First-principles data

[r2SCAN meta-GGA] Ba4In6O13 [Iba2]: C44 = 51.3 GPa, C55 = 46.2 GPa, C66 = 54.0 GPa
[PBEsol+U] barium iridium oxide Ba5Ir2O10 [C222_1]: C11 = 115 GPa, C12 = 58.6 GPa, C13 = 72.7 GPa, C22 = 98.8 GPa, C23 = 58.4 GPa, C33 = 210 GPa